DFT results

We ran r2SCAN+rVV10 on BiTe3Y (R3m) and found that its nearest-neighbour Y–Te distance is 3.00 Å and its nearest-neighbour Bi–Te distance is 3.03 Å.
When Ti2TaB (Cmcm) is calculated with r²SCAN, the ⟨q_Bader⟩(Ti) is 1.12 e, the ⟨q_Bader⟩(Ta) is -0.29 e and the ⟨q_Bader⟩(B) is -1.96 e.